crystal & symmetry & case & theory & remark & result \\
\hline
alpha-Al$_2$O$_3$ & - & platinum substitutional on aluminum ($\mathrm{Pt_{Al}}$), charge +2, spin 1/2, about C1 symmetry, nucleus: Al with 6 O at 1.84 to 1.97 Å, 3.35 Å from the atom with the most spin & r²SCAN on HSE06 geometries & the isotropic part lacks core polarization & isotropic ²⁷Al hyperfine coupling a -8.60 MHz; axial ²⁷Al hyperfine coupling b (A∥ = a + 2b) 0.45 MHz \\
reaction Ru(MeCp)2* → Ru(cyclo[C(CH2)CHCHCHCH])(MeCp)* + H* on Ru(0001) precovered with 7.5 CO per nm² & - & simulation cell of 1.59 nm² in the surface plane & harmonic transition-state theory on optB88-vdW//rev-vdW-DF2 & the same calculation in rev-vdW-DF2 missed its lab check on clean surfaces' barriers; any barrier to entering the layer is left out; may be too fast, as any rise to the separated fragments isn't counted & log10 of the reaction probability per collision from the gas (300 °C, if the layer doesn't block it) 0.0 \\
AlN & - & scandium–vacancy complex ($\mathrm{Sc_{Al}}$–$\mathrm{V_{Al}}$), charge state -3 & r2SCAN meta-GGA & such values missed their lab check & initial-state N 1s binding-energy shift from the perfect crystal (one atom 1.7 Å from the defect's centre) -2.64 eV; initial-state N 1s binding-energy shift from the perfect crystal (one atom 1.9 Å from the defect's centre) -2.25 eV; initial-state N 1s binding-energy shift from the perfect crystal (mean over 2 atoms 2.7 Å from the defect's centre) -1.67 eV; initial-state N 1s binding-energy shift from the perfect crystal (mean over 2 atoms 3.1 Å from the defect's centre) -2.89 eV; initial-state N 1s binding-energy shift from the perfect crystal (one atom 3.5 Å from the defect's centre) -1.60 eV; initial-state N 1s binding-energy shift from the perfect crystal (one atom 4.2 Å from the defect's centre) -1.27 eV \\
reaction NiCp(NO)* → Ni(NO)* + (Cp)* on Si-terminated NiSi2(111) precovered with 5.2 I per nm² & - & simulation cell of 1.15 nm² in the surface plane & harmonic transition-state theory on r²SCAN+rVV10//rev-vdW-DF2 & the same calculation in rev-vdW-DF2 missed its lab check on clean surfaces' barriers; an adsorbed state may be short-lived; may be too fast, as any rise to the separated fragments isn't counted & log10 of the forward rate constant in s⁻¹ (200 °C) 4.8; log10 of the forward rate constant in s⁻¹ (300 °C) 6.3; log10 of the forward rate constant in s⁻¹ (400 °C) 7.3 \\
the reaction CHCHCC(O)CH2CH2CC* + O* → CCHCC(O)CH2CH2CC* + OH* on Ir(100) & - & - & r²SCAN+rVV10//rev-vdW-DF2 & the same calculation in rev-vdW-DF2 missed its lab check & activation barrier from the separately adsorbed reactants 1.02 eV \\
Ag & Fm-3m & free-standing (111) slab, 0.71 nm thick,, 3 atomic planes, ordered array of 6.9 F adatoms per nm² on the upper surface, at 300 K, current flow in the [1-21] direction & PBEsol on rescaled r²SCAN geometries & not checked against measurements & ballistic conductance per width (Fermi level shifted by -0.2 eV) 6.69 G₀/nm; ballistic conductance per width (Fermi level shifted by -0.1 eV) 6.74 G₀/nm; ballistic conductance per width (Fermi level shifted by +0.1 eV) 6.37 G₀/nm; ballistic conductance per width (Fermi level shifted by +0.2 eV) 6.71 G₀/nm \\
Al$_3$Pd$_2$ & P-3m1 & freestanding nanowire (growth direction [2-1-10], diameter 0.49 nm), modeled as a periodic Al$_3$Pd$_2$ cell of 5 atoms & r2SCAN meta-GGA & this method missed its lab check on elements' work functions; partly reconstructed from the ideal cut & work function 3.96 eV \\
otherwise H-saturated Ge(110) & - & reaction SiH2CH3* + H* → SiH2* + CH4(g) (elimination from an adsorbed fragment; the group's CH3 leaves with the other site's H) at two bonded surface atoms (Ge-SiH2CH3 and Ge-H), 1.36 nm² slab cell & r²SCAN+rVV10 & not checked against measurements & activation barrier (from the start of the path) 2.55 eV \\
amorphous SiO$_2$ with 4.1 OH/nm² & - & reaction O-H* + O-Si(nPr)(OMe)2* → (O)2Si(nPr)(OMe)* + MeOH (later ligand exchange; following O-H* + Si(nPr)(OMe)3 → O-Si(nPr)(OMe)2* + MeOH; the grafted Si is bonded to one O of the surface), 1.45 nm² slab cell & transition-state theory on ωB97M-V//r²SCAN+rVV10 & r2SCAN+rVV10 missed its lab check on barriers; one patch of a glass that a learned potential made & log10 of the rate constant of crossing the barrier in s⁻¹ (100 °C) -6.0; log10 of the rate constant of crossing the barrier in s⁻¹ (200 °C) -2.4; log10 of the rate constant of crossing the barrier in s⁻¹ (300 °C) 0.0; log10 of the rate constant of crossing the barrier in s⁻¹ (400 °C) 1.6 \\
fourth transition state in the aqueous cleavage of the Si-O bond of SiF3-OAl(OH)3⁻ (a cluster model of a silicate of Al) by HF2⁻ & - & 3 further explicit waters, etchant at 1 mol/L, associative path; at this point: Si-O breaks & ωB97M-V/SMD//B3LYP-D4 & continuum solvation is poor at so high a charge & Si-O Wiberg bond order (bond to the leaving group) 0.07; intrinsic atomic orbital charge on the central Si 2.03 e; intrinsic atomic orbital charge on the leaving O -0.96 e \\
a-In$_2$O$_3$ & - & O atom (neighbours In at 2.07 Å (which has 4 O), In at 2.11 Å (5 O), In at 2.14 Å (5 O); 2.1 Å from the defect) at an O vacancy (charge +2; the missing O was bonded to 4 In; nearest metals In at 2.2 Å, In at 2.6 Å, In at 2.7 Å, In at 2.8 Å and In at 3.6 Å) & r2SCAN meta-GGA & such values missed their lab check; a learned potential made the glass; includes a lasting rearrangement of the glass & quadrupole coupling C_Q of ¹⁷O 5.99 MHz; field-gradient asymmetry η 0.09 \\
OZn & - & silver–nitrogen complex ($\mathrm{Ag_{Zn}}$–$\mathrm{N_{O}}$), charge +1, spin 1/2, about Cs symmetry, nucleus: O with 1 N at 1.27 Å and 2 Zn at 2.10 Å, 1.27 Å from the atom with the most spin & r²SCAN on HSE06 geometries & this charge is never the stable one; the ground state is unsure & quadrupole coupling eQVzz/h of ¹⁷O -8.40 MHz; net spin on the atom (in its Voronoi cell) 0.303 electrons \\
AlAs (F-43m) at a substitutional Be doping level of 6.8×10²⁰ cm⁻³ (Al-site dopant fraction x = 3.12%) & - & without spin-orbit coupling, periodic arrangement of neutral dopant atoms, undoped bulk r2SCAN cell dimensions & r2SCAN meta-GGA & the same calculation in HSE06 missed its lab check & calculated change in the band gap on doping (between the host-like band edges) -0.016 eV \\
outward diffusion of H at the Mo(111) surface & - & 1.9 H atoms/nm², from its most stable site 2.15 to 4.3 Å deep to that up to 2.15 Å deep & r²SCAN+rVV10 on rescaled rev-vdW-DF2 geometries & the same calculation in rev-vdW-DF2 missed its lab check & overall barrier (without zero-point energy) 0.27 eV \\
CdTe (F-43m) at a substitutional Na doping level of 9.0×10²⁰ cm⁻³ (Cd-site dopant fraction x = 6.25%) & - & periodically repeated neutral impurity, at the pure host's r2SCAN+rVV10 lattice constants, SOC not included & TASK on r²SCAN geometries & not checked against measurements & dopant scattering potential for holes (rms matrix element times cell volume, between states 0.68 Å⁻¹ apart and 0.19 eV from the band edge) 46 eV Å³ \\
HfSiO4 & I41/amd & B on Si's site next to P on Si's site, charge +1, spin 1/2, about Cs symmetry, nucleus: Si with 4 O at 1.62 to 1.63 Å, 3.22 Å from the atom with the most spin & r²SCAN on HSE06 geometries & the isotropic part lacks core polarization & isotropic ²⁹Si hyperfine coupling a 1.40 MHz; axial ²⁹Si hyperfine coupling b (A∥ = a + 2b) -0.32 MHz \\
4H-CSi & - & carbon–nitrogen complex ($\mathrm{C_{Si}}$–$\mathrm{N_{C}}$), lowest-energy configuration for each charge state & r2SCAN meta-GGA & not checked against measurements & relaxation volume (charge +1, Fermi level at the valence band top) -8.5 Å³; relaxation volume (charge +1, Fermi level at the conduction band bottom) -8.1 Å³; slope of the formation energy with tensile biaxial strain in the (001) plane (charge +1, Fermi level at the valence band top) 116 meV/%; slope of the formation energy with tensile strain under uniaxial stress along [100] (charge +1, Fermi level at the valence band top, minimum over orientations) -4 meV/%; slope of the formation energy with tensile strain under uniaxial stress along [100] (charge +1, Fermi level at the valence band top, maximum over orientations) 147 meV/% \\
single-layer GaInSSe$_2$ with the α-In$_2$Se$_3$ structure, layer sequence Se–Ga–S–In–Se from the bottom & - & AbBaC polar variant clamped to the reference lattice, the reference being the polar form with tetrahedral metal at the bottom & DFT-LDA & not checked against measurements & energy relative to the polar form 12.95 meV per 5-atom cell \\
amorphous mixed oxide of indium, gallium and zinc in the atomic proportions 10:1:1 & - & O atom (bonded to 1 In, 1 Ga and 1 Zn; to 2 In, 1 Ga and 1 Zn without the defect; 2.88 Å from the defect) at an O vacancy holding two H (charge 0; as two H on metals; the missing O was bonded to 2 Ga and 1 Zn; nearest metals Ga at 1.6 Å, Ga at 2.1 Å, Zn at 2.1 Å, Ga at 3.2 Å and In at 3.5 Å) & HSE06 on r²SCAN geometries & such values missed their lab check; a learned potential made the glass; includes a lasting rearrangement of the glass & quadrupole coupling C_Q of ¹⁷O 5.83 MHz \\
ordered Mg$_{0.75}$Cd$_{0.25}$Te & P-43m & bismuth substitutional on cadmium ($\mathrm{Bi_{Cd}}$), chemically ordered alloy & DD-RSH-CAM & a charge may not be stable & highest stable charge 2 e \\
an N dangling bond (backed by three Ga) near the interface of HfO2 on GaN(0001) & - & 1.2 Å into the GaN from interface 2, the N face, (000-1), of GaN against HfO2, total charge 0, reaction: N• + H2 → N-H + H & HISS + transition-state theory with a kT/h prefactor & one path at one site in one model; the released atom ends up bonded, not free; the products have a lower arrangement; not checked against measurements & log10 of the zero-point-corrected reverse rate per second (at 125 °C) -16.9; log10 of the zero-point-corrected reverse rate per second (at 400 °C) -4.5 \\
monoclinic HfO$_2$ & P2$_1$/c & strontium–vacancy complex ($\mathrm{Sr_{Hf}}$–$\mathrm{V_{O}}$), charge -1, spin 1/2, on the O site with 3 Hf at a mean 2.08 Å, about C1 symmetry, nucleus: Hf with 6 O at 2.05 to 2.18 Å, with the most spin & HSE06 hybrid DFT & - & net spin on the atom (in its Voronoi cell) 0.282 electrons; net s spin on the atom (in its PAW sphere) 0.006 electrons; net p spin on the atom (in its PAW sphere) 0.009 electrons; net d spin on the atom (in its PAW sphere) 0.109 electrons \\
vacancy-compensated Zn-doped Hf$_{0.5}$Zr$_{0.5}$O$_2$ in the antipolar Pbca structure, 3.12% Zn on cation sites, 1.56% V_O on O sites & - & epitaxially strained to the (001) plane of the polar phase at +2% biaxial strain, in its own lowest-energy orientation, single Zr$_{16}$Hf$_{15}$ZnO$_{63}$ SQS & r²SCAN+rVV10 & - & mean Bader charge of Zn 1.37 e; mean Bader charge of Hf 2.73 e; mean Bader charge of Zr 2.69 e; mean Bader charge of O -1.35 e \\
amorphous ternary oxide containing indium and zinc in a mole ratio of 2 to 1 & - & O atom (bonded to 4 In; 3.65 Å from the defect) at an O vacancy holding one H (charge -1; as H on metal; the missing O was bonded to 3 In and 1 Zn; nearest metals In at 1.9 Å, In at 2.1 Å, In at 2.6 Å, Zn at 2.7 Å and In at 2.9 Å) & LAK on r²SCAN geometries & such values missed their lab check; a learned potential made the glass; it may ionize in a larger cell; metals trap two of the electrons, and in HSE06 such forms are almost never as stable as charge +1 & quadrupole coupling C_Q of ¹⁷O 1.64 MHz \\
hydroxylated (001) face of anatase-phase TiO$_2$ bearing 4.7 terminal OH groups per square nanometer & - & N atom (bonded to H and 2 C) of intact adsorbed imidazole, adsorption density 0.78 nm⁻² & r²SCAN ΔSCF on r²SCAN+rVV10 geometries & the real surface's full reconstruction is left out & core-level N 1s binding energy (from the vacuum level of the adsorbate-free surface, calibrated to one measured line) 407.11 eV \\
monoclinic Ga$_2$O$_3$ & - & lithium–vacancy complex ($\mathrm{Li_{Ga}}$–$\mathrm{V_{O}}$), charge 0, on the O site with 3 Ga at 1.84 to 1.94 Å and the Ga site with 4 O at 1.84 to 1.87 Å, atom: O with 2 Ga at 1.78 to 1.85 Å and 1 Li at 1.79 Å, 1.8 Å from the defect & r2SCAN meta-GGA & - & Bader charge of O (ground state) -1.33 e; change in the Bader charge of O (from the perfect crystal) -0.03 e \\
Al$_3$Ti & I4/mmm & vacancy-mediated iridium diffusion, starting from an Ir_Al–V_Al pair, whose minimum-energy arrangement puts Ir on the Ti sublattice & r2SCAN meta-GGA & not checked against measurements; activation energies built on it missed their lab check & migration barrier (within the (001) plane) 1.59 eV; upper bound on the migration barrier (in all three dimensions) 2.19 eV; top of the highest hop in which the guest moves (above the lowest guest-vacancy pair) 1.59 eV \\
bare TiN(100) facet & - & reaction TiCl3* → TiCl2* + Cl* (further dissociation; following TiCl4 → TiCl3* + Cl*; the grafted Ti is bonded to one N of the surface), 1.16 nm² slab cell & transition-state theory on r²SCAN+rVV10 & not checked against measurements & log10 of the rate constant of crossing the barrier in s⁻¹ (100 °C) -1.5; log10 of the rate constant of crossing the barrier in s⁻¹ (200 °C) 1.5; log10 of the rate constant of crossing the barrier in s⁻¹ (300 °C) 3.5; log10 of the rate constant of crossing the barrier in s⁻¹ (400 °C) 4.8 \\
reaction H$_2$O + Ta(O)(OH)$_2$(NHTa(O)(OH)$_2$) → Ta(O)(OH)$_2$(NH$_2$) + Ta(O)(OH)$_3$ in aqueous solution & - & solutes in molecular (undissociated) form, 1 M in pure water, implicit solvation only & DLPNO-CCSD(T)/CBS//B3LYP-D4 plus ωB97M-V/SMD solvation & checked against only a few measurements & Gibbs energy of reaction at 25 °C -41.9 kJ/mol \\
the reaction SiBr3Cl* → SiBr2Cl* + Br* on Si-terminated HfSi(210) (axes b < c < a) & - & - & optB88-vdW//rev-vdW-DF2 & the same calculation in rev-vdW-DF2 missed its lab check & activation barrier from the adsorbed reactant 0.11 eV; energy of the transition state relative to the gas-phase reactant -0.85 eV \\
alpha-quartz GeO$_2$ & - & magnesium substitutional on germanium ($\mathrm{Mg_{Ge}}$), M$_{tot}$ = 1 μ_B at q = -1, M$_{tot}$ = 0 μ_B at q = -2 & HISS & such values missed their lab check & emission width at 0 K (electron capture at charge -1) 0.59 eV \\
Fe-doped wurtzite GaN with Fe on 4.17% of cation sites & - & fully relaxed Ga$_{46}$Fe$_2$N$_{48}$ supercell, one special quasi-random structure & GGA-PBEsol & not checked against measurements & lattice constant a 3.183 Å; lattice constant c 5.186 Å \\